Relaxed structures from a DFT study of Pt on Al's site in Ga3AlP4 (P-43m)

They can include metastable forms and reference structures, such as a clean host or a free molecule. Learned potentials proposed many of the starting structures, and made any amorphous part.

A periodic cell (Al5Ga18P24Pt, charge +1), relaxed in r2SCAN with forces of up to 0.10 eV/Å left:
48
Lattice="-5.4595 -5.4595 5.4595 -5.4595 5.4595 5.4595 -5.4595 0 -10.9189" pbc="T T T"
P -6.836 1.375 -6.816
Ga -8.197 -2.757 -5.501
Ga -8.163 2.777 -5.452
Al -5.467 0 -5.446
P -9.607 -4.189 -4.189
P -12.239 -1.376 -4.135
P -6.856 -1.382 -4.112
P -9.557 1.419 -4.114
Ga -10.938 -2.783 -2.771
Ga -13.55 0.029 -2.826
Ga -10.901 2.805 -2.753
Ga -8.201 0.012 -2.749
Ga -2.742 -0.035 -2.719
Ga -5.452 2.728 -2.715
P -6.838 -4.09 -1.386
P -9.553 -1.395 -1.403
P -4.137 -1.353 -1.367
P -14.897 -1.241 -1.429
P -12.262 1.392 -1.41
P -6.83 1.357 -1.362
P -9.546 4.116 -1.355
Ga -8.191 -2.733 -0.001
Al -10.903 0.006 -0.034
Al -5.481 0.002 0.034
Ga -8.189 2.723 -0.001
P -9.544 -4.091 1.385
P -12.248 -1.351 1.365
P -6.83 -1.398 1.406
P -1.476 -1.232 1.422
P -9.55 1.358 1.361
P -4.122 1.39 1.406
P -6.833 4.118 1.355
Ga -13.639 -0.034 2.718
Ga -8.182 0.013 2.748
Ga -10.931 2.727 2.712
Ga -5.479 2.8 2.746
Ga -5.44 -2.781 2.77
Ga -2.824 0.032 2.819
P -9.529 -1.378 4.109
P -4.137 -1.373 4.132
P -6.821 1.418 4.112
P -6.784 -4.182 4.19
Al -10.913 0.005 5.445
Ga -8.211 2.78 5.45
Pt -5.458 5.273 5.447
Ga -8.188 -2.753 5.498
Al -5.459 0.033 5.459
P -9.541 1.376 6.819

A periodic cell (Al5Ga18P24Pt, charge +1, atomic moments summing to 1.2 μB), relaxed in r2SCAN:
48
Lattice="-5.4595 -5.4595 5.4595 -5.4595 5.4595 5.4595 -5.4595 0 -10.9189" pbc="T T T"
P -6.851 1.384 -6.815
Ga -8.192 -2.757 -5.483
Al -5.486 -0.001 -5.46
Ga -8.19 2.778 -5.437
P -9.547 -4.172 -4.077
P -6.844 -1.386 -4.102
P -9.555 1.391 -4.103
P -4.111 1.366 -4.11
Ga -13.6 0.029 -2.775
Ga -2.771 -0.029 -2.777
Ga -10.933 -2.751 -2.731
Ga -8.189 0.003 -2.743
Ga -5.454 2.721 -2.728
Ga -10.891 2.773 -2.74
P -9.544 -1.377 -1.381
P -4.117 -1.351 -1.377
P -14.998 -1.277 -1.376
P -12.265 1.378 -1.388
P -6.828 1.361 -1.369
P -9.552 4.105 -1.348
Ga -8.19 -2.737 -0.002
Al -10.903 0.001 -0.012
Al -5.477 0 0.011
Ga -8.189 2.717 -0.002
P -6.827 4.106 1.347
P -12.262 -1.351 1.375
P -6.835 -1.38 1.381
P -1.384 -1.275 1.376
P -9.549 1.362 1.367
P -4.116 1.378 1.385
Ga -5.447 -2.754 2.729
Ga -8.191 0.002 2.739
Ga -10.924 2.721 2.725
Ga -5.486 2.772 2.735
Ga -13.608 -0.031 2.773
Ga -2.779 0.03 2.771
P -6.841 -4.171 4.081
P -9.539 -1.381 4.1
P -4.116 -1.386 4.11
P -12.272 1.368 4.105
P -6.823 1.39 4.1
Ga -8.185 2.779 5.433
Pt -5.462 -5.453 5.459
Ga -8.191 -2.755 5.476
Al -10.898 0.002 5.457
Al -5.461 0.014 5.46
P -6.807 -1.385 6.807
P -9.528 1.385 6.815

A periodic cell (Al5Ga18P24Pt, charge +3), relaxed in r2SCAN with forces of up to 0.14 eV/Å left:
48
Lattice="-5.4595 -5.4595 5.4595 -5.4595 5.4595 5.4595 -5.4595 0 -10.9189" pbc="T T T"
Ga -8.204 0.065 -8.165
P -6.827 1.385 -6.806
Ga -8.161 -2.703 -5.515
Al -5.466 -0.002 -5.433
Ga -8.185 2.739 -5.396
P -9.587 -4.136 -4.136
P -6.842 -1.38 -4.088
P -9.549 1.356 -4.095
Ga -10.965 -2.711 -2.715
Ga -2.758 -0.056 -2.746
Ga -8.176 -0.007 -2.717
Ga -10.846 2.74 -2.731
Ga -5.457 2.713 -2.719
P -6.838 -4.092 -1.387
P -9.535 -1.389 -1.377
P -4.126 -1.357 -1.363
P -12.275 1.384 -1.385
P -6.824 1.363 -1.361
P -9.557 4.114 -1.351
P -15.049 -1.302 -1.318
Ga -8.189 -2.753 -0.002
Al -10.9 0 -0.024
Al -5.481 0.001 0.021
Ga -8.19 2.718 -0.004
P -1.347 -1.314 1.33
P -6.826 4.116 1.348
P -9.543 -4.092 1.379
P -12.253 -1.358 1.36
P -6.84 -1.389 1.374
P -9.55 1.363 1.358
P -4.109 1.386 1.387
Ga -5.415 -2.71 2.708
Ga -13.619 -0.059 2.743
Ga -8.201 -0.009 2.713
Ga -10.921 2.713 2.714
Ga -5.536 2.743 2.728
P -6.793 -4.136 4.134
P -9.537 -1.381 4.082
P -4.091 -1.361 4.084
P -6.832 1.355 4.093
Al -10.913 -0.005 5.427
Ga -8.194 2.737 5.394
Pt -5.468 -5.446 5.467
Ga -8.214 -2.707 5.511
Al -5.46 0.007 5.459
P -6.833 -1.355 6.833
P -9.557 1.381 6.806
Ga -8.175 0.069 8.162

A periodic cell (Al5Ga18P24Pt, charge -1), relaxed in r2SCAN:
48
Lattice="-5.4595 -5.4595 5.4595 -5.4595 5.4595 5.4595 -5.4595 0 -10.9189" pbc="T T T"
P -6.858 -1.183 -9.506
P -9.602 -1.427 -6.765
P -6.878 1.389 -6.809
Pt -10.909 -5.446 -5.455
Al -5.505 0.013 -5.473
Ga -8.202 2.845 -5.476
Ga -8.215 -2.829 -5.432
Al -10.914 0.012 -5.45
P -12.226 -1.431 -4.14
P -6.854 -1.377 -4.105
P -9.566 1.439 -4.113
P -9.504 -4.254 -4.036
Ga -10.886 -2.823 -2.753
Ga -13.545 -0.019 -2.795
Ga -8.205 0.036 -2.76
Ga -2.793 0.007 -2.806
Ga -10.936 2.838 -2.751
Ga -5.467 -2.711 -2.718
P -9.548 -1.363 -1.391
P -4.109 -1.334 -1.373
P -14.958 -1.189 -1.399
P -12.241 1.382 -1.392
P -6.821 1.371 -1.37
P -6.775 -4.071 -1.306
P -9.54 4.117 -1.331
Ga -8.183 -2.694 0.007
Al -10.894 0.016 -0.006
Al -5.465 0.016 0.023
Ga -8.184 2.726 0.007
P -9.592 -4.072 1.318
P -6.825 4.114 1.348
P -6.813 -1.365 1.405
P -12.249 -1.332 1.391
P -9.541 1.371 1.39
P -4.118 1.383 1.407
Ga -10.897 -2.713 2.733
Ga -5.479 -2.824 2.767
Ga -13.573 0.007 2.817
Ga -8.157 0.035 2.775
Ga -2.816 -0.018 2.808
Ga -5.426 2.837 2.764
P -6.863 -4.254 4.05
P -9.516 -1.37 4.12
P -6.797 1.44 4.129
Ga -8.152 -2.826 5.436
Al -10.865 0.016 5.489
Ga -8.155 2.845 5.495
P -9.486 1.389 6.825

A periodic cell (Al5Ga18P24Pt, charge -1, atomic moments summing to 1.3 μB), relaxed in r2SCAN:
48
Lattice="-5.4595 -5.4595 5.4595 -5.4595 5.4595 5.4595 -5.4595 0 -10.9189" pbc="T T T"
P -6.819 1.36 -6.833
Ga -8.216 -2.76 -5.453
Al -5.459 0.006 -5.462
Ga -8.176 2.758 -5.496
P -9.598 -4.157 -4.157
P -6.837 -1.36 -4.106
P -9.558 1.404 -4.111
Ga -10.9 -2.77 -2.771
Ga -13.602 -0.012 -2.771
Ga -10.945 2.775 -2.75
Ga -5.468 -2.715 -2.73
Ga -8.198 0.024 -2.746
Ga -2.714 0.016 -2.704
P -6.833 -4.087 -1.37
P -9.556 -1.362 -1.382
P -4.106 -1.355 -1.363
P -14.939 -1.316 -1.416
P -12.28 1.374 -1.378
P -6.821 1.372 -1.364
P -9.551 4.106 -1.367
Ga -8.191 -2.712 -0.001
Al -10.921 0.007 -0.014
Al -5.462 0.005 0.014
Ga -8.19 2.739 -0.001
P -9.549 -4.088 1.369
P -12.275 -1.354 1.362
P -6.826 -1.364 1.383
P -1.433 -1.306 1.408
P -9.559 1.373 1.363
P -4.102 1.372 1.374
P -6.83 4.108 1.366
Ga -10.913 -2.714 2.728
Ga -13.667 0.015 2.703
Ga -8.183 0.025 2.744
Ga -5.436 2.773 2.744
Ga -5.48 -2.771 2.77
Ga -2.776 -0.013 2.767
P -9.546 -1.357 4.104
P -4.128 -1.375 4.123
P -6.822 1.404 4.109
P -6.788 -4.153 4.157
Pt -5.456 5.307 5.45
Ga -8.168 -2.756 5.45
Al -10.922 0.009 5.462
Al -5.461 0.013 5.459
Ga -8.198 2.762 5.493
P -6.792 -1.376 6.794
P -9.559 1.363 6.832

A periodic cell (Al5Ga18P24Pt, charge -3), relaxed in r2SCAN:
48
Lattice="-5.4595 -5.4595 5.4595 -5.4595 5.4595 5.4595 -5.4595 0 -10.9189" pbc="T T T"
P -6.807 1.345 -6.85
P -9.559 -1.371 -6.801
P -9.582 4.123 -6.788
Al -10.913 -0.012 -5.452
Al -5.448 0.027 -5.473
Ga -8.202 2.744 -5.532
Ga -8.227 -2.754 -5.393
P -9.58 -4.128 -4.11
P -12.261 -1.374 -4.103
P -6.806 -1.323 -4.088
P -9.554 1.386 -4.098
P -12.239 4.124 -4.121
Ga -10.863 -2.754 -2.76
Ga -5.452 -2.684 -2.703
Ga -13.667 -0.073 -2.686
Ga -8.188 0.04 -2.73
Ga -2.686 0.066 -2.697
Ga -10.989 2.742 -2.74
P -6.805 1.396 -1.359
P -9.556 4.104 -1.37
P -6.811 -4.065 -1.333
P -9.555 -1.319 -1.349
P -4.064 -1.349 -1.348
P -12.305 1.354 -1.333
Ga -8.184 -2.677 0.007
Pt -16.367 -0.001 0.007
Al -10.933 0.02 0.019
Al -5.434 0.018 -0.002
Ga -8.185 2.765 0.006
P -4.059 1.352 1.346
P -9.552 -4.065 1.352
P -12.298 -1.351 1.364
P -6.811 -1.321 1.365
P -9.56 1.396 1.377
P -6.812 4.101 1.383
Ga -10.914 -2.687 2.719
Ga -2.697 -0.074 2.697
Ga -8.179 0.037 2.745
Ga -13.672 0.064 2.713
Ga -5.498 -2.753 2.775
Ga -5.376 2.74 2.751
P -6.777 -4.127 4.126
P -9.559 -1.327 4.105
P -6.811 1.385 4.11
Ga -8.133 -2.754 5.407
Al -10.918 0.025 5.491
Ga -8.162 2.743 5.545
P -9.557 1.346 6.864

A periodic cell (Al5Ga18P24Pt, charge -2, atomic moments summing to 0.6 μB), relaxed in r2SCAN:
48
Lattice="-5.4595 -5.4595 5.4595 -5.4595 5.4595 5.4595 -5.4595 0 -10.9189" pbc="T T T"
P -6.825 -1.267 -9.54
Ga -8.215 -0.048 -8.161
P -9.581 -1.402 -6.781
P -6.839 1.367 -6.829
Al -10.912 0.001 -5.451
Al -5.473 0.017 -5.476
Ga -8.205 2.789 -5.504
Ga -8.217 -2.788 -5.411
P -9.538 -4.181 -4.069
P -12.242 -1.402 -4.123
P -6.827 -1.347 -4.095
P -9.562 1.411 -4.102
Ga -10.873 -2.784 -2.755
Ga -2.742 0.042 -2.752
Ga -5.457 -2.698 -2.713
Ga -13.607 -0.049 -2.744
Ga -8.198 0.036 -2.743
Ga -10.963 2.79 -2.744
P -14.995 -1.274 -1.369
P -9.554 -1.339 -1.365
P -4.085 -1.343 -1.362
P -12.276 1.365 -1.366
P -6.814 1.382 -1.365
P -9.543 4.11 -1.355
P -6.788 -4.066 -1.316
Ga -8.184 -2.688 0.008
Pt -16.368 0.002 0.004
Al -10.919 0.019 0.009
Al -5.447 0.017 0.009
Ga -8.183 2.746 0.006
P -9.577 -4.068 1.335
P -12.28 -1.343 1.378
P -6.813 -1.341 1.381
P -9.549 1.382 1.381
P -4.086 1.363 1.377
P -6.82 4.109 1.368
Ga -10.908 -2.698 2.727
Ga -5.49 -2.785 2.77
Ga -13.62 0.045 2.767
Ga -8.166 0.037 2.759
Ga -5.399 2.787 2.753
P -6.827 -4.182 4.087
P -9.538 -1.345 4.11
P -6.8 1.412 4.117
Ga -8.148 -2.785 5.422
Al -10.891 0.019 5.493
Ga -8.157 2.79 5.516
P -9.521 1.369 6.844

A periodic cell (Al5Ga18P24Pt, atomic moments summing to 0.6 μB), relaxed in r2SCAN:
48
Lattice="-5.4595 -5.4595 5.4595 -5.4595 5.4595 5.4595 -5.4595 0 -10.9189" pbc="T T T"
P -9.601 -1.394 -6.775
P -6.852 1.388 -6.809
Ga -8.215 -2.792 -5.464
Al -10.917 0.031 -5.458
Al -5.484 0.009 -5.456
Ga -8.183 2.814 -5.467
P -9.576 -4.217 -4.117
P -12.232 -1.395 -4.143
P -6.859 -1.377 -4.111
P -9.563 1.434 -4.113
Ga -10.913 -2.789 -2.762
Ga -13.549 0.019 -2.826
Ga -8.204 0.029 -2.756
Ga -2.753 -0.009 -2.754
Ga -5.473 -2.719 -2.735
Ga -10.923 2.818 -2.745
P -6.816 -4.081 -1.356
P -9.552 -1.373 -1.397
P -4.124 -1.339 -1.375
P -14.918 -1.227 -1.442
P -12.259 1.387 -1.4
P -6.826 1.369 -1.369
P -9.547 4.117 -1.343
Ga -8.189 -2.712 0.001
Al -10.903 0.013 -0.02
Al -5.476 0.009 0.023
Ga -8.187 2.728 0.001
P -6.828 4.119 1.347
P -9.562 -4.082 1.358
P -6.825 -1.377 1.403
P -12.253 -1.34 1.377
P -1.454 -1.217 1.441
P -9.55 1.37 1.372
P -4.119 1.385 1.397
Ga -10.903 -2.717 2.737
Ga -5.452 2.815 2.741
Ga -5.461 -2.791 2.765
Ga -13.623 -0.011 2.757
Ga -8.172 0.031 2.758
Ga -2.827 0.02 2.825
P -6.805 -4.214 4.124
P -9.519 -1.372 4.113
P -6.81 1.435 4.116
Ga -8.163 -2.787 5.463
Al -10.893 0.013 5.459
Ga -8.187 2.819 5.467
Pt -5.455 5.304 5.456
P -9.522 1.391 6.812

A periodic cell (Al5Ga18P24Pt, atomic moments summing to 1.9 μB), relaxed in r2SCAN:
48
Lattice="-5.4595 -5.4595 5.4595 -5.4595 5.4595 5.4595 -5.4595 0 -10.9189" pbc="T T T"
P -6.817 -1.352 -9.558
Ga -8.183 0.006 -8.19
P -9.553 -1.358 -6.822
P -6.824 1.376 -6.825
Pt -10.921 -5.454 -5.456
Ga -8.191 -2.723 -5.463
Al -10.918 0.008 -5.457
Al -5.459 0.014 -5.456
Ga -8.194 2.743 -5.455
P -9.564 -4.097 -4.103
P -6.825 -1.355 -4.094
P -9.551 1.372 -4.093
Ga -10.922 -2.724 -2.734
Ga -5.457 -2.719 -2.729
Ga -8.185 0.01 -2.728
Ga -2.725 0.004 -2.727
Ga -10.91 2.741 -2.732
P -6.826 -4.082 -1.367
P -9.551 -1.356 -1.364
P -4.097 -1.352 -1.361
P -12.288 1.375 -1.367
P -6.819 1.375 -1.363
P -9.554 4.108 -1.361
Ga -8.188 -2.72 0
Al -10.92 0.013 -0.003
Al -5.457 0.014 0.007
Ga -8.188 2.738 0
P -9.549 -4.081 1.368
P -12.279 -1.354 1.364
P -6.824 -1.357 1.366
P -9.554 1.375 1.365
P -4.088 1.377 1.371
P -6.822 4.108 1.362
Ga -10.918 -2.719 2.73
Ga -5.452 -2.724 2.734
Ga -13.65 0.003 2.727
Ga -8.19 0.009 2.728
Ga -5.466 2.743 2.733
P -6.811 -4.097 4.103
P -9.551 -1.355 4.095
P -6.824 1.372 4.095
Ga -8.184 -2.724 5.463
Al -10.917 0.013 5.458
Ga -8.182 2.742 5.456
P -6.824 -1.358 6.825
P -9.552 1.376 6.827
Ga -8.193 0.008 8.192
P -9.564 -1.346 9.565

A periodic cell (Al5Ga18P24Pt, charge +2, atomic moments summing to 0.6 μB), relaxed in r2SCAN:
48
Lattice="-5.4595 -5.4595 5.4595 -5.4595 5.4595 5.4595 -5.4595 0 -10.9189" pbc="T T T"
P -6.825 1.377 -6.82
Ga -8.168 -2.72 -5.513
Al -5.46 -0.003 -5.448
Ga -8.159 2.744 -5.422
P -9.584 -4.145 -4.158
P -6.84 -1.378 -4.103
P -9.547 1.384 -4.105
P -4.085 1.365 -4.079
Ga -10.948 -2.737 -2.742
Ga -8.184 -0.002 -2.735
Ga -2.755 -0.047 -2.731
Ga -5.452 2.718 -2.718
Ga -10.869 2.766 -2.748
P -6.839 -4.094 -1.386
P -9.54 -1.388 -1.386
P -4.133 -1.359 -1.365
P -14.961 -1.291 -1.37
P -12.265 1.389 -1.397
P -6.828 1.36 -1.364
P -9.547 4.109 -1.36
Ga -8.19 -2.746 -0.002
Al -10.899 0.004 -0.025
Al -5.483 0.002 0.023
Ga -8.189 2.717 -0.002
P -12.248 -1.358 1.362
P -6.839 -1.39 1.387
P -1.418 -1.284 1.373
P -9.549 1.361 1.362
P -4.118 1.387 1.394
P -6.832 4.111 1.36
Ga -5.433 -2.738 2.739
Ga -13.625 -0.051 2.728
Ga -8.196 -0.002 2.732
Ga -10.927 2.718 2.714
Ga -5.51 2.762 2.74
Ga -2.784 0.052 2.78
P -9.545 -1.373 4.101
P -4.112 -1.365 4.106
P -6.833 1.384 4.104
P -6.807 -4.141 4.164
Al -10.922 0.001 5.446
Ga -8.212 2.751 5.42
Ga -8.216 -2.717 5.507
Al -5.461 0.021 5.46
Pt -5.459 5.399 5.455
P -6.811 -1.364 6.811
P -9.553 1.379 6.821
Ga -8.134 0.052 8.134

A periodic cell (Al11Ga36P48Pt, charge +1), relaxed in r2SCAN with forces of up to 0.16 eV/Å left:
96
Lattice="5.4595 10.9189 5.4595 5.4595 5.4595 -10.9189 -5.4595 10.9189 -5.4595" pbc="T T T"
Ga 0.021 13.704 -13.671
P 1.385 15.007 -12.262
P 4.088 23.218 -12.282
Al -0.013 10.941 -10.922
Ga 2.738 13.63 -10.904
Al 0.013 16.365 -10.901
Ga 2.734 19.108 -10.908
P 4.107 9.512 -9.568
P 4.091 15.01 -9.551
P 6.777 17.776 -9.6
P 4.087 20.498 -9.558
P 1.372 12.267 -9.544
P -1.36 15.001 -9.544
P 1.366 17.745 -9.549
Ga 2.733 5.508 -8.202
Ga 5.468 8.136 -8.206
Ga -0.008 8.208 -8.187
Ga 2.742 10.893 -8.191
Ga -2.737 10.976 -8.181
Ga 5.448 13.635 -8.195
Ga 0.018 13.65 -8.182
Ga 2.731 16.381 -8.186
Ga 5.438 19.121 -8.194
Ga 2.726 21.859 -8.199
P 9.482 17.647 -6.893
P 4.108 6.811 -6.81
P 1.375 9.544 -6.819
P 6.835 9.532 -6.843
P -1.339 12.277 -6.811
P 4.096 12.273 -6.827
P 1.368 15.026 -6.811
P 6.805 15.028 -6.849
P 4.084 17.756 -6.821
P 1.36 20.487 -6.837
P 6.815 20.474 -6.829
P 4.091 23.237 -6.846
Ga 2.732 2.745 -5.464
Al 0.001 5.474 -5.469
Al 5.47 10.914 -5.474
Ga -2.726 13.605 -5.454
Ga 2.731 13.646 -5.461
Ga 8.201 13.705 -5.491
Al 5.445 16.382 -5.471
Ga 2.712 19.12 -5.462
Ga 8.177 19.092 -5.474
Ga -2.733 8.242 -5.438
Ga 2.741 8.187 -5.45
Al 0.018 10.906 -5.443
Al -0.011 16.385 -5.444
P 9.619 15.108 -4.158
P 1.38 6.806 -4.093
P -1.335 9.545 -4.067
P 4.103 9.563 -4.092
P 1.368 12.289 -4.095
P 6.839 12.315 -4.117
P -1.375 14.999 -4.082
P 4.084 15.029 -4.101
P 1.344 17.783 -4.07
P 6.807 17.751 -4.107
P 4.065 20.486 -4.085
P -4.03 12.135 -4.046
Ga 2.732 5.435 -2.718
Ga -2.731 5.47 -2.729
Ga 0.025 8.165 -2.718
Ga 5.457 8.187 -2.73
Ga -2.647 10.897 -2.651
Ga 2.73 10.922 -2.731
Ga 0.012 13.65 -2.722
Ga 5.453 13.658 -2.747
Ga 2.721 16.398 -2.731
Ga -0.037 19.17 -2.7
P 1.361 4.052 -1.353
P -1.354 6.812 -1.355
P 4.092 6.817 -1.364
P 1.369 9.553 -1.367
P 4.094 12.296 -1.377
P 1.363 15.038 -1.368
P 6.833 15.019 -1.392
P 4.08 17.771 -1.367
P -1.33 12.302 -1.33
P 1.315 20.567 -1.288
Pt -0.01 0.149 -0.013
Al 0.006 5.435 0.001
Ga 2.726 8.18 -0.009
Al -0.003 10.907 -0.002
Al 5.448 10.922 -0.018
Ga 2.725 13.659 -0.016
Al 0 16.398 0.002
P 4.072 9.57 1.349
P 6.809 12.289 1.349
P 1.359 6.822 1.355
P 4.091 15.011 1.363
P 1.369 17.763 1.363
Ga 2.642 10.925 2.643
Ga 2.724 5.464 2.725
Ga 5.448 13.631 2.726

A periodic cell (Al11Ga36P48Pt, charge -1), relaxed in r2SCAN:
96
Lattice="5.4595 10.9189 5.4595 5.4595 5.4595 -10.9189 -5.4595 10.9189 -5.4595" pbc="T T T"
P 1.4 17.557 -14.976
Ga -0.032 13.729 -13.678
P 1.383 15 -12.266
Ga 2.737 13.62 -10.914
Al 0.006 16.36 -10.913
Ga 2.738 19.113 -10.916
P 4.109 9.475 -9.567
P 1.379 12.249 -9.556
P -1.357 14.989 -9.552
P 4.092 15 -9.556
P 1.366 17.741 -9.558
P 4.094 20.495 -9.56
Ga 5.501 8.083 -8.216
Ga 2.749 10.861 -8.201
Ga 0.015 13.625 -8.186
Ga 5.456 13.629 -8.192
Ga 2.734 16.375 -8.192
Ga 5.456 19.117 -8.201
Ga 2.728 21.852 -8.192
P 4.093 6.804 -6.805
P 1.37 9.529 -6.818
P 6.831 9.537 -6.844
P -1.344 12.264 -6.828
P 4.096 12.256 -6.832
P 1.366 15.012 -6.827
P 6.808 15.011 -6.844
P 4.098 17.742 -6.834
P 1.359 20.471 -6.835
P 6.844 20.46 -6.841
P 4.098 23.218 -6.838
Ga -2.755 8.268 -5.494
Al 0.008 10.9 -5.455
Al 5.477 10.906 -5.465
Ga 2.732 13.636 -5.468
Al 5.457 16.37 -5.466
Ga 8.213 19.016 -5.507
Ga 2.731 19.104 -5.47
Al 5.48 21.831 -5.499
Ga 2.736 8.165 -5.446
Ga -2.757 13.54 -5.419
Ga 8.221 13.738 -5.429
Al -0.005 16.365 -5.445
P 1.366 6.79 -4.082
P -1.345 9.54 -4.078
P 4.094 9.554 -4.094
P 1.362 12.283 -4.097
P 6.833 12.305 -4.108
P -1.383 14.994 -4.091
P 4.086 15.011 -4.101
P 9.524 15.168 -4.053
P 6.812 17.733 -4.095
P 1.354 17.763 -4.09
P 4.137 20.46 -4.145
Ga 2.791 21.827 -2.793
Ga 2.72 5.401 -2.712
Ga 0.007 8.16 -2.724
Ga 5.453 8.176 -2.73
Ga -2.664 10.906 -2.665
Ga 2.728 10.917 -2.727
Ga 5.453 13.645 -2.731
Ga 0.005 13.654 -2.722
Ga -2.712 16.395 -2.715
Ga 2.728 16.392 -2.734
Ga 8.127 16.371 -2.671
Ga 5.459 19.099 -2.738
Ga 0.032 19.195 -2.702
P 1.355 4.015 -1.352
P -1.355 6.794 -1.357
P 4.09 6.797 -1.365
P 1.365 9.542 -1.369
P 4.088 12.284 -1.366
P 1.362 15.035 -1.366
P -1.352 17.801 -1.354
P 4.085 17.756 -1.364
P 1.409 20.62 -1.4
P -1.325 12.293 -1.328
P 6.778 15.001 -1.325
Al 0.003 5.399 0.001
Ga 2.729 8.169 -0.004
Al 0.001 10.902 -0.001
Al 5.454 10.911 -0.005
Ga 8.182 13.637 0
Ga 2.722 13.658 -0.004
Al 0.002 16.416 -0.001
Al 5.424 16.37 0.019
Pt 0.001 21.832 -0.005
P 4.077 9.551 1.347
P 1.324 12.296 1.321
P 1.356 6.802 1.354
P 6.826 12.27 1.351
P 4.081 15 1.384
P 1.354 17.799 1.35
Ga 2.669 10.921 2.667
Ga 2.713 16.392 2.712
Ga 5.417 13.554 2.752
P 4.057 12.122 4.057

A periodic cell (Al11Ga36P48Pt, charge -3), relaxed in r2SCAN:
96
Lattice="5.4595 10.9189 5.4595 5.4595 5.4595 -10.9189 -5.4595 10.9189 -5.4595" pbc="T T T"
P 1.355 15.006 -12.312
Ga 2.715 13.645 -10.942
Al -0.008 16.351 -10.936
Ga 2.74 19.108 -10.923
P 4.104 9.516 -9.565
P 1.366 12.264 -9.564
P -1.374 14.991 -9.552
P 4.095 14.996 -9.561
P 1.362 17.727 -9.568
P 4.09 20.476 -9.55
Ga 5.528 8.143 -8.22
Ga 2.747 10.885 -8.21
Ga -0.019 13.604 -8.185
Ga 5.482 13.646 -8.178
Ga 2.732 16.363 -8.194
Ga 0 19.086 -8.187
Ga 5.467 19.102 -8.203
Ga 2.72 21.828 -8.171
Ga 5.389 24.581 -8.221
P 4.105 6.798 -6.85
P 1.368 9.532 -6.836
P 6.83 9.566 -6.812
P -1.387 12.259 -6.817
P 4.101 12.264 -6.831
P 1.363 14.983 -6.839
P 6.854 14.999 -6.82
P 4.114 17.718 -6.836
P 1.364 20.444 -6.815
P 6.816 20.476 -6.84
P 4.083 23.176 -6.796
Ga 2.736 8.145 -5.482
Al -0.015 10.892 -5.469
Ga 2.734 13.626 -5.46
Al 0.017 16.358 -5.463
Al 5.488 16.352 -5.46
Ga 2.755 19.078 -5.46
Ga 8.226 19.059 -5.532
Al 5.457 21.806 -5.471
Al 5.458 10.899 -5.445
Ga -2.759 13.603 -5.393
Ga 8.224 13.661 -5.389
Ga 2.7 24.518 -5.434
P 1.358 6.805 -4.098
P -1.391 9.547 -4.106
P 4.082 9.524 -4.1
P -4.13 12.232 -4.133
P 1.353 12.267 -4.099
P 6.8 12.254 -4.082
P -1.351 15.027 -4.091
P 4.107 14.985 -4.098
P 9.589 15.035 -4.129
P 1.382 17.713 -4.123
P 6.864 17.712 -4.112
P 4.127 20.44 -4.109
Ga -2.767 10.967 -2.767
Ga 8.22 16.288 -2.758
Ga 5.487 19.059 -2.761
Ga 2.711 5.426 -2.716
Ga -0.02 8.185 -2.748
Ga 2.727 10.904 -2.73
Ga -0.003 13.648 -2.722
Ga 5.463 13.619 -2.707
Ga -2.7 16.389 -2.702
Ga 2.75 16.368 -2.742
Ga 0.074 19.121 -2.699
Ga 2.707 21.748 -2.702
P 1.356 4.057 -1.359
P -1.367 6.806 -1.371
P 4.091 6.805 -1.361
P 1.361 9.537 -1.367
P -1.353 12.275 -1.355
P 1.37 15.016 -1.373
P 4.124 17.716 -1.378
P -1.347 17.762 -1.351
P 4.086 12.259 -1.348
P 6.815 14.98 -1.335
P 1.336 20.494 -1.335
Ga 2.701 19.122 -0.072
Al 0 5.429 -0.002
Ga 2.743 8.187 0.02
Al 0 10.918 -0.003
Al 5.462 10.893 0.026
Ga 2.717 13.643 0.005
Al 5.451 16.347 -0.005
Al 0.004 16.385 0.002
Pt 0.003 21.821 -0.002
P 1.368 6.805 1.365
P 4.103 9.539 1.391
P 1.353 12.268 1.351
P 6.81 12.252 1.401
P 4.081 15.017 1.352
P 1.355 17.763 1.352
Ga 2.707 16.379 2.703
Ga 2.769 10.963 2.766
Ga 5.39 13.6 2.763
P 4.134 12.227 4.129
